Q: What does r²SCAN+rVV10 give for SiMe3(NMe2) adsorbed on bare tetragonal W2N(001), of the β-Mo2N type (0.68 intact molecules per nm²) (remark: the surface is metastable, as it has a lower form; at best metastable, as a reacted form is lower in r2SCAN+rVV10)?
A: The surface deformation energy is 0.15 eV, the adsorbate strain energy (distortion/interaction analysis) is 0.41 eV, the interaction energy of adsorbate and substrate frozen in their adsorbed geometries is -2.31 eV and the dispersion component of the adsorption energy from the nonlocal correlation functional is -0.79 eV.

Q: What does r²SCAN+rVV10 give for MoCl5 on the fully Si–H terminated 4H-SiC(0001) surface (1.02 intact molecules per nm²) (remark: the gap nearly closes, so it's sensitive to the cell and method)?
A: The surface deformation energy is 0.00 eV, the adsorbate strain energy (distortion/interaction analysis) is 0.00 eV, the interaction energy of adsorbate and substrate frozen in their adsorbed geometries is -0.37 eV, the dispersion component of the adsorption energy from the nonlocal correlation functional is -0.30 eV, the adsorption ΔZPE is 0.01 eV and the highest harmonic wavenumber of the adsorbate is 443 cm⁻¹.

Task: estimate the r²SCAN+rVV10 result for acetylacetone (enol) adsorbed on α-quartz SiO2(0001) with 9.7 F per nm² (0.70 intact molecules per nm²).
Answer: surface deformation energy 0.05 eV, adsorbate strain energy (distortion/interaction analysis) 0.01 eV, interaction energy of adsorbate and substrate frozen in their adsorbed geometries -0.50 eV and dispersion component of the adsorption energy from the nonlocal correlation functional -0.26 eV

Task: estimate the r²SCAN+rVV10 result for AlEt3 adsorbed on bare GaN(10-10) (coverage 1.01 per nm², intact) (remark: at best metastable, as a reacted form is lower in r2SCAN+rVV10).
Answer: surface deformation energy 0.67 eV, adsorbate strain energy (distortion/interaction analysis) 2.04 eV, interaction energy of adsorbate and substrate frozen in their adsorbed geometries -5.58 eV and dispersion component of the adsorption energy from the nonlocal correlation functional -0.70 eV

Q: What does r²SCAN+rVV10 give for acetic acid adsorbed on GaAs(100)-(2×2), ending in As-S pairs (0.78 intact molecules per nm²)?
A: The surface deformation energy is 0.03 eV, the adsorbate strain energy (distortion/interaction analysis) is 0.04 eV, the interaction energy of adsorbate and substrate frozen in their adsorbed geometries is -0.80 eV and the dispersion component of the adsorption energy from the nonlocal correlation functional is -0.23 eV.

Task: estimate the r²SCAN+rVV10 result for adsorbed TiF4 on a bare monoclinic HfO2 (-111) surface (0.76 intact molecules per nm²).
Answer: surface deformation energy 2.86 eV, adsorbate strain energy (distortion/interaction analysis) 3.20 eV, interaction energy of adsorbate and substrate frozen in their adsorbed geometries -9.17 eV, dispersion component of the adsorption energy from the nonlocal correlation functional -0.44 eV, adsorption ΔZPE 0.05 eV and highest harmonic wavenumber of the adsorbate 752 cm⁻¹

Task: estimate the r²SCAN+rVV10 result for CH4 adsorbed on the bare (110) facet of Nb (0.81 intact molecules per nm²).
Answer: surface deformation energy 0.02 eV, adsorbate strain energy (distortion/interaction analysis) 0.01 eV, interaction energy of adsorbate and substrate frozen in their adsorbed geometries -0.17 eV, dispersion component of the adsorption energy from the nonlocal correlation functional -0.12 eV, adsorption ΔZPE 0.01 eV and highest harmonic wavenumber of the adsorbate 3150 cm⁻¹

Q: What does r²SCAN+rVV10 give for EtOH adsorbed on fluorinated rutile GeO2(110), with 5.6 terminal F and 5.6 bridging F per nm² (0.93 intact molecules per nm²) (remark: the gap nearly closes, so it's sensitive to the cell and method)?
A: The surface deformation energy is 0.02 eV, the adsorbate strain energy (distortion/interaction analysis) is 0.00 eV, the interaction energy of adsorbate and substrate frozen in their adsorbed geometries is -0.53 eV and the dispersion component of the adsorption energy from the nonlocal correlation functional is -0.21 eV.

Task: estimate the r²SCAN+rVV10 result for C2H4 on Si(100)-(2×1) with each dimer atom capped by a single F (0.85 intact molecules per nm²) (remark: at best metastable, as a reacted form is lower in r2SCAN+rVV10).
Answer: surface deformation energy 0.03 eV, adsorbate strain energy (distortion/interaction analysis) 0.00 eV, interaction energy of adsorbate and substrate frozen in their adsorbed geometries -0.25 eV, dispersion component of the adsorption energy from the nonlocal correlation functional -0.13 eV, adsorption ΔZPE 0.04 eV and highest harmonic wavenumber of the adsorbate 3231 cm⁻¹

Q: What does r²SCAN+rVV10 give for Si(OEt)4 adsorbed on bare Ti(0001) (0.84 intact molecules per nm²) (remark: the slab's magnetism is unchecked; the slab's magnetism is probably much exaggerated; at best metastable, as a reacted form is lower in r2SCAN+rVV10)?
A: The surface deformation energy is 0.53 eV, the adsorbate strain energy (distortion/interaction analysis) is 2.22 eV, the interaction energy of adsorbate and substrate frozen in their adsorbed geometries is -5.00 eV and the dispersion component of the adsorption energy from the nonlocal correlation functional is -0.81 eV.

Task: estimate the r²SCAN+rVV10 result for Zr(NEtMe)4 adsorbed on β-Si3N4(0001) with 6.0 OH and 6.0 NH per nm² (0.67 intact molecules per nm²) (remark: the surface is metastable, as it has a lower form; at best metastable, as a reacted form is lower in r2SCAN+rVV10).
Answer: surface deformation energy 0.26 eV, adsorbate strain energy (distortion/interaction analysis) 0.17 eV, interaction energy of adsorbate and substrate frozen in their adsorbed geometries -1.36 eV and dispersion component of the adsorption energy from the nonlocal correlation functional -0.66 eV

Task: estimate the r²SCAN+rVV10 result for WCl5 on a fluorinated bixbyite Y2O3(111) slab with 3.1 F in bridging sites per nm² (0.52 intact molecules per nm²).
Answer: surface deformation energy 1.97 eV, adsorbate strain energy (distortion/interaction analysis) 1.73 eV, interaction energy of adsorbate and substrate frozen in their adsorbed geometries -7.20 eV, dispersion component of the adsorption energy from the nonlocal correlation functional -0.57 eV, adsorption ΔZPE 0.03 eV and highest harmonic wavenumber of the adsorbate 378 cm⁻¹